With r²SCAN+rVV10, we obtain for the reaction H(g) + SiH3* → SiH2* + H2(g) (abstraction by a radical) at a surface C atom on 4H-SiC(000-1) (rest of the surface covered with H) (a neighbouring C is H-terminated, 0.98 nm² supercell) (remark: its k-points omit Γ, so the gap may be too wide) a pre-reaction HOMO level of the slab relative to E_vac of -4.56 eV, an E_LUMO − E_vac of the slab before reaction of -1.32 eV, a position of the slab's highest filled level on the vacuum scale following the reaction and release of any volatile product of -4.59 eV and a slab ε_LUMO referenced to the vacuum level (after the step, any evolved gas removed) of -2.54 eV.

Calculations on MoCl3 adsorbed on the Si-terminated (112) surface of tetragonal MoSi2 with RPBE//rev-vdW-DF2 (remark: the same calculation in rev-vdW-DF2 missed its lab check on binding energies; some starts fell apart, so it may be short-lived) yield a free energy of adsorption with harmonic vibrational contributions at 200 °C and 10 Pa of -2.01 eV, a free energy of adsorption with harmonic vibrational contributions at 300 °C and 10 Pa of -1.72 eV and a free energy of adsorption with harmonic vibrational contributions at 400 °C and 10 Pa of -1.44 eV.